DFT results

| Formula | System | Method | Remark | Substitution energy of Ag for Mo relative to bulk Ag and bulk Mo [eV] | Impurity segregation energy, E(this site) − E(same site type 4.6 Å deep) [eV] |
|---|---|---|---|---|---|
| Ag in place of one Mo atom 1.2 Å below the Si-terminated hexagonal MoSi2(10-11) surface | Ag relaxes off the site | rev-vdW-DF2 | this method missed its lab check on pure metals | 1.85 | -1.50 |